r²SCAN + transition-state theory with a kT/h prefactor gives an O vacancy near the interface of nitrided SiO2 on the polar faces of 4H-SiC (0.4 Å into the amorphous SiO2 from interface 1, the Si face, (0001), of 4H-SiC against nitrided SiO2, total charge 0, reaction: Si-Si + NH3 → Si-NH2 + H-Si) (remark: one path at one site in one model; an end point may not be fully relaxed; may include a change elsewhere in the stack; not checked against measurements) a log10 of the zero-point-corrected reverse rate per second (at 125 °C) of -4.4 and a log10 of the zero-point-corrected reverse rate per second (at 400 °C) of 2.9.
r²SCAN gives one additional O atom incorporated in an amorphous W₃₉Si₂₃N₃₈ matrix (single cell, most stable site, neighbours Si 1.69, Si 1.74, W 2.17 Å, no ZPE) (remark: not checked against measurements; a learned potential made the glass) a solution energy at the most stable site (per atom, from triplet O2 gas) of -4.40 eV.
RPBE on r²SCAN geometries predicts that vacancy-assisted calcium migration in Ti₂N (dititanium nitride) (space group P4₂/mnm) (substituting for Ti, as a complex with a vacant Ti site) (remark: not checked against measurements) has a solute-vacancy binding energy (positive if they attract) of 0.34 eV.
PBEsol on HSE06 geometries gives a Si dangling bond (backed by two Si and one O) with P in place of the Si (charge 0; 1.1 Å into the Si from the interface; nearest its centre are P at 0.0 Å, O at 1.6 Å and Si at 2.3 Å) in a stack of SiO₂-covered Si(001) (remark: atoms' shifts narrowly missed their lab check; one small model of the interface) an initial-state Si 2p binding-energy shift caused by the defect (mean over 3 atoms 3.8 Å from the defect's centre, the higher in value of 2 sorts there) of 0.03 eV, an initial-state O 1s binding-energy shift caused by the defect (one atom 3.9 Å from the defect's centre) of -0.01 eV, an initial-state O 1s binding-energy shift caused by the defect (one atom 4.1 Å from the defect's centre) of 0.05 eV, an initial-state O 1s binding-energy shift caused by the defect (mean over 2 atoms 4.3 Å from the defect's centre) of -0.01 eV and an initial-state Si 2p binding-energy shift caused by the defect (one atom 4.4 Å from the defect's centre) of 0.02 eV.